First-principles data

HSE06 gives the complex formed by a Mg monovacancy and interstitial H in MgO (charge +1, spin 1, about Cs symmetry, nucleus: O with 5 Mg at 2.12 to 2.23 Å, 2.96 Å from the atom with the most spin) (remark: HSE06, which gave the structure, may spread the hole too far) a principal ¹⁷O hyperfine value (smallest in size) of 31.6 MHz, a principal ¹⁷O hyperfine value (middle in size) of 32.8 MHz, a principal ¹⁷O hyperfine value (largest in size) of -128 MHz and a core-polarization part of the isotropic ¹⁷O hyperfine coupling of 45.3 MHz.

HSE06 predicts that the complex formed by B incorporated on the Si sublattice and Ge incorporated on the Si sublattice in low quartz (SiO$_2$) (charge +1, spin 1, about C1 symmetry, nucleus: O with 1 B at 1.45 Å and 1 Si at 1.68 Å, 2.36 Å from the atom with the most spin) (remark: HSE06, which gave the structure, may spread the hole too far) has a principal ¹⁷O hyperfine value (smallest in size) of 22.0 MHz, a principal ¹⁷O hyperfine value (middle in size) of 23.1 MHz, a principal ¹⁷O hyperfine value (largest in size) of -103 MHz and a core-polarization part of the isotropic ¹⁷O hyperfine coupling of 35.9 MHz.

HSE06 gives F on O's site next to interstitial H in α-Al2O3 (space group R-3c) (charge +1, spin 1/2, about C1 symmetry, nucleus: O with 4 Al at 1.84 to 1.99 Å and 1 H at 2.04 Å, 2.04 Å from the atom with the most spin) (remark: this charge is never the stable one) a principal ¹⁷O hyperfine value (smallest in size) of -31.9 MHz, a principal ¹⁷O hyperfine value (middle in size) of -32.0 MHz, a principal ¹⁷O hyperfine value (largest in size) of -60.3 MHz and a core-polarization part of the isotropic ¹⁷O hyperfine coupling of 6.98 MHz.

HSE06 predicts that interstitial O in monoclinic HfO$_2$ (space group P2$_1$/c) (charge -1, spin 1/2, about C1 symmetry, nucleus: O with 1 O at 2.03 Å and 3 Hf at 2.08 to 2.20 Å, 2.03 Å from the atom with the most spin) (remark: this charge is never the stable one) has a principal ¹⁷O hyperfine value (smallest in size) of 10.4 MHz, a principal ¹⁷O hyperfine value (middle in size) of 11.1 MHz, a principal ¹⁷O hyperfine value (largest in size) of -181 MHz and a core-polarization part of the isotropic ¹⁷O hyperfine coupling of 55.3 MHz.

HSE06 gives Fe incorporated on the Hf sublattice in monoclinic HfZrO$_4$ (space group Pc) (polar orthorhombic phase, Hf and Zr in alternate (001) planes, charge -1, spin 5/2, about C1 symmetry, nucleus: O with 1 Fe at 2.01 Å and 2 Zr at 2.02 to 2.15 Å, 2.01 Å from the atom with the most spin) a principal ¹⁷O hyperfine value (smallest in size) of -8.44 MHz, a principal ¹⁷O hyperfine value (middle in size) of -9.58 MHz, a principal ¹⁷O hyperfine value (largest in size) of -18.6 MHz and a core-polarization part of the isotropic ¹⁷O hyperfine coupling of 3.31 MHz.

HSE06 gives the complex formed by an O monovacancy and a Sr monovacancy in tetragonal SrTiO$_3$ (charge +1, spin 1/2, on the O site with 4 Sr and 2 Ti at a mean 2.49 Å, about C1 symmetry, nucleus: O with 2 Ti at 1.95 to 1.98 Å and 2 Sr at 2.60 to 2.67 Å, 2.89 Å from the atom with the most spin, mean of 2 alike) (remark: this charge is never the stable one; some of the distortion may be the host's own) a principal ¹⁷O hyperfine value (smallest in size) of -0.54 MHz, a principal ¹⁷O hyperfine value (middle in size) of -0.58 MHz, a principal ¹⁷O hyperfine value (largest in size) of -13.0 MHz and a core-polarization part of the isotropic ¹⁷O hyperfine coupling of 3.51 MHz.

HSE06 predicts that the complex formed by W incorporated on the In sublattice and an In monovacancy in monoclinic InGaZnO$_4$ (space group P2/m) (Ga and Zn ordered in rows, charge +1, spin 1/2, on the In site with 6 O at a mean 2.19 Å and the In site with 6 O at a mean 2.19 Å, about C1 symmetry, nucleus: O with 1 Zn at 2.02 Å and 2 In at 2.22 to 2.23 Å, with the most spin) has a principal ¹⁷O hyperfine value (smallest in size) of 82.3 MHz, a principal ¹⁷O hyperfine value (middle in size) of 83.3 MHz, a principal ¹⁷O hyperfine value (largest in size) of -317 MHz and a core-polarization part of the isotropic ¹⁷O hyperfine coupling of 115 MHz.

HSE06 predicts that La incorporated on the Zr sublattice in monoclinic ZrO$_2$ (space group P2$_1$/c) (charge +2, spin 3/2, about C1 symmetry, nucleus: O with 3 Zr at 2.16 to 2.30 Å and 1 O at 2.39 Å, with the most spin) (remark: a lower, rearranged state exists) has a principal ¹⁷O hyperfine value (smallest in size) of 25.9 MHz, a principal ¹⁷O hyperfine value (middle in size) of 26.0 MHz, a principal ¹⁷O hyperfine value (largest in size) of -95.9 MHz and a core-polarization part of the isotropic ¹⁷O hyperfine coupling of 34.6 MHz.

HSE06 gives a Hf monovacancy in zircon-type HfSiO$_4$ (charge +2, spin 1, about C2 symmetry, nucleus: O with 1 Si at 1.70 Å and 1 Hf at 2.34 Å, with the most spin, mean of 2 alike) (remark: the state is in doubt) a principal ¹⁷O hyperfine value (smallest in size) of 42.7 MHz, a principal ¹⁷O hyperfine value (middle in size) of 43.8 MHz, a principal ¹⁷O hyperfine value (largest in size) of -152 MHz and a core-polarization part of the isotropic ¹⁷O hyperfine coupling of 55.0 MHz.

HSE06 predicts that Cu incorporated on the Zn sublattice in ZnO (charge +1, spin 1, about C1 symmetry, nucleus: O with 1 Cu at 1.91 Å and 3 Zn at 1.99 to 2.02 Å, 1.91 Å from the atom with the most spin) has a principal ¹⁷O hyperfine value (smallest in size) of 3.69 MHz, a principal ¹⁷O hyperfine value (middle in size) of -6.98 MHz, a principal ¹⁷O hyperfine value (largest in size) of -16.9 MHz and a core-polarization part of the isotropic ¹⁷O hyperfine coupling of 8.93 MHz.

HSE06 gives Cu on Ti's site in rutile TiO2 (space group P42/mnm) (charge -1, spin 1, about D2h symmetry, nucleus: O with 3 Ti at 1.95 to 1.99 Å, 4.51 Å from the atom with the most spin, mean of 2 alike) a principal ¹⁷O hyperfine value (smallest in size) of -0.58 MHz, a principal ¹⁷O hyperfine value (middle in size) of -0.64 MHz, a principal ¹⁷O hyperfine value (largest in size) of -2.13 MHz and a core-polarization part of the isotropic ¹⁷O hyperfine coupling of 0.23 MHz.

HSE06 gives interstitial F next to interstitial O in 4H-SiC (space group P63mc) (4H polytype, charge 0, spin 1/2, about Cs symmetry, nucleus: O with 1 C at 1.40 Å and 2 Si at 1.75 to 1.76 Å, part of the defect, 1.4 Å from the atom with the most spin) (remark: this charge is never the stable one) a principal ¹⁷O hyperfine value (smallest in size) of -19.3 MHz, a principal ¹⁷O hyperfine value (middle in size) of -20.7 MHz, a principal ¹⁷O hyperfine value (largest in size) of -50.9 MHz and a core-polarization part of the isotropic ¹⁷O hyperfine coupling of 5.98 MHz.

HSE06 gives Ru on In's site in bixbyite In2O3 (space group Ia-3) (charge +2, spin 3/2, on the In site with 6 O at a mean 2.18 Å, about S6 symmetry, nucleus: O with 4 In at 2.10 to 2.26 Å, 4.04 Å from the atom with the most spin, mean of 6 alike) a principal ¹⁷O hyperfine value (smallest in size) of -0.81 MHz, a principal ¹⁷O hyperfine value (middle in size) of -1.85 MHz, a principal ¹⁷O hyperfine value (largest in size) of -3.33 MHz and a core-polarization part of the isotropic ¹⁷O hyperfine coupling of 0.93 MHz.

HSE06 predicts that a Ge monovacancy in quartz-type GeO$_2$ (charge -1, spin 1/2, about C1 symmetry, nucleus: O with 1 O at 1.45 Å and 1 Ge at 1.81 Å, part of the defect, 2.9 Å from the atom with the most spin) (remark: this charge is never the stable one) has a principal ¹⁷O hyperfine value (smallest in size) of -1.32 MHz, a principal ¹⁷O hyperfine value (middle in size) of -1.41 MHz, a principal ¹⁷O hyperfine value (largest in size) of -5.46 MHz and a core-polarization part of the isotropic ¹⁷O hyperfine coupling of 0.81 MHz.

HSE06 gives Ni on Ga's site in beta-Ga2O3 (space group C2/m) (charge 0, spin 1/2, on the Ga site with 6 O at a mean 2.00 Å, about C1 symmetry, nucleus: O with 3 Ga at 1.88 to 2.13 Å and 1 Ni at 1.89 Å, 1.89 Å from the atom with the most spin) a principal ¹⁷O hyperfine value (smallest in size) of 1.60 MHz, a principal ¹⁷O hyperfine value (middle in size) of -9.50 MHz, a principal ¹⁷O hyperfine value (largest in size) of -9.60 MHz and a core-polarization part of the isotropic ¹⁷O hyperfine coupling of -4.52 MHz.